| crystal | case | method | remark | log10 of the reverse rate constant in s⁻¹ (250 °C) |
|---|---|---|---|---|
| amorphous HfO2 film surface with an areal OH density of 6.7/nm² | reaction [C4H9S]* + HfCpCl3 → Cl* + [C4H9S]Hf(C5H5)Cl2 (HfCpCl3 = trichloro(cyclopentadienyl)hafnium) at a full inhibitor layer of butanethiol (bound by BuSH + OH* → C4H9S* + H2O; 3.3 per nm²), lateral cell area 1.19 nm², under 10 Pa of gas | transition-state theory on HSE06-D3(BJ)//r2SCAN+rVV10 | not checked against measurements; from a constrained structure, not a true saddle; in the adsorbed product the ligand only bridges to the surface; one patch of a glass that a learned potential made; the constraint may raise the top; the products lie above the transition state; with estimated vibrations | 9.3 |